First-principles data

Compound & Case & Functional & Remark & Quadrupole coupling C_Q of ⁶⁷Zn [MHz] \\
\hline
amorphous InGaZnO4 of low density (4.75 g/cm³) & Zn atom (bonded to 4 O at 1.90 to 2.05 Å), defect-free, quenched sample 7 & r2SCAN with semicore states & such values missed their lab check; a learned potential made the glass & 24.3 \\